First-principles data

ωB97M-V//PBE0-D3(BJ) gives the gas-phase reaction Si(nBu)F3 → SiHF3 + C4H8 (C4H8: 1-butene) (remark: not checked against measurements) an activation enthalpy at 298 K (one step) of 324.0 kJ/mol, a Gibbs energy of activation at 298 K and 1 bar (one step) of 326 kJ/mol, a Gibbs energy of activation at 500 K and 1 bar (one step) of 326 kJ/mol and a Gibbs energy of activation at 700 K and 1 bar (one step) of 327 kJ/mol.
r²SCAN-D4//ωB97X-D3(BJ) predicts that the gas-phase addition pathway from WO2Cl2 + HI to WO(OH)Cl2I (remark: not checked against measurements; part of the path wasn't followed, so the barrier may be higher) has an activation enthalpy at 298 K (from separated reactants, singlet path) of 29.8 kJ/mol.